PbCdTeO₆ [P321], neutral oxygen vacancy (V(O)), O-rich by DFT-r2SCAN => formation energy 1.48 eV
Ni2InSn2Sb [R-3m], (0001) surface, slab: large by DFT-r2SCAN => energy of hydrogen adsorption with the regularized-restored SCAN (r²SCAN) functional -0.02 eV, DFT-r2SCAN CO adsorption energy -0.95 eV, r2SCAN adsorption energy of H relative to that of CO 0.92 eV
SiOS₃ [R3̄] by DFT-HSE06 => theoretical minimum direct band gap 3.35 eV
Ba₃Ga₃Ge₂NbO₁₄ [P321] by DFT-HSE06 => theoretical bandgap 5.05 eV
YCo₄B₂C [Cmmm], (151)-oriented surface by DFT-r2SCAN => work function Φ 4.16 eV
MnTi3O6 [P1] by r2SCAN+U (remark: the magnetic order is undecided) => maximum local magnetic moment 4.09 μB, magnetisation μ0M 0.32 T
Hf₄Mo₄C₇N [P6₃mc] by DFT-r2SCAN => shear modulus 193 GPa, modulus of elasticity 478 GPa
Ba₃AgIO₇ [Cmcm], (100)-oriented surface by DFT-r2SCAN => specific surface energy 0.57 J/m²
Zr₃InC₂Bi [P2₁/m], (001)-oriented surface by DFT-r2SCAN => specific surface energy 0.42 J/m²
ordered InTe₀.₇₅Se₀.₂₅ [P2/c] by r2SCAN+rVV10 => net magnetization 0.00 Bohr magnetons per atom
Cs₂Rb₆K₆Si₄Te₃F₂₄ [I4mm] by DFT-r2SCAN => cell volume per atom 22.4 Å^3/atom
CaTi(BO₃)₂ [R3̄], (101̄4)-oriented surface, on: cation by DFT-r2SCAN (remark: with the H2O split) => H₂O adsorption energy at a metal or metalloid cation site -1.18 eV, adsorption energy difference (H₂O minus NH₃) at a metal or metalloid cation site 0.02 eV
Y3ThGe3 [R3c], compare: mixture by LDA against the same mixture relaxed again => LDA energy relative to the mixture of competing phases 37 meV atom⁻¹
VNiB [Cmcm] by DFT-r2SCAN => net magnetization 0.00 Bohr magnetons per atom
Ba₂GaGeN [P2₁/m] by r2SCAN+rVV10 => bulk modulus 46 GPa
alpha-GeTe by r2SCAN+rVV10 => theoretical minimum direct band gap 0.72 eV
B₄As₃P [I4̄2m] by DFT-HSE06 => net magnetization 0.00 Bohr magnetons per atom
Sm₃IrIn₅ [P6̄2m], neutral indium vacancy (V(In)), In-rich by DFT-PBEsol => formation energy 1.72 eV
ScTiC₂ [R3̄m], (101̄4)-oriented surface by DFT-r2SCAN => ΔE_ads of undissociated NH₃ at the r²SCAN level -0.81 eV
Y₃Pa₃Ge₂Si₉ [Pmm2] by DFT-r2SCAN => cell volume per atom 19.5 Å^3/atom
Cu₁₀Ge₃ [C2/m] by DFT-r2SCAN => net magnetization 0.00 Bohr magnetons per atom
Cd₃(OH)₂Cl₄ [P3m1] by HSE06+D3 => theoretical bandgap 2.85 eV
Mo6AsTe6Br [R-3] by r2SCAN+rVV10 => net magnetization 0.00 Bohr magnetons per atom
La24Cu21Sb32 [R3], (10-11) surface by DFT-r2SCAN => specific surface energy 0.98 J/m²
BaGa4O7 [P63/m] by DFT-r2SCAN => ε∞ (r2SCAN) 3.53
KIr3O6 [Cmcm] by DFT-r2SCAN => cell volume per atom 15.6 Å^3/atom
In₂₇Bi₂₅O [P1] by r2SCAN+rVV10 => crystallographic density Dx 8.68 g/cc, decomposition energy ΔEd (compound minus competing phases) 37 meV atom⁻¹, atomisation energy per atom 2.66 eV per atom, DOS(EF) 0.25 per eV per atom
Zn₇Be₂₄GeTe₃₂ [Cm], (111̄)-oriented surface by DFT-r2SCAN => specific surface energy 0.33 J/m²
Ca₂BiI [R3̄m] by derived from a search for surface states (r2SCAN+rVV10) (remark: may differ on a face or cut of like energy; a narrow gap among heavy atoms, without spin-orbit coupling) => surface band gap as a percentage of the bulk gap at the semi-local level 100 %
Sr₇V₄O₁₇ [R3̄m] by r2SCAN+rVV10 => cell volume per atom 15.7 Å^3/atom
Ba₁₅CuW₇ReO₄₀ [Cm] by DFT-HSE06 => crystallographic density Dx 7.19 g/cc
W₂Mo₇Se₄S₆₂ [C2] by HSE06+D3 => theoretical bandgap 2.37 eV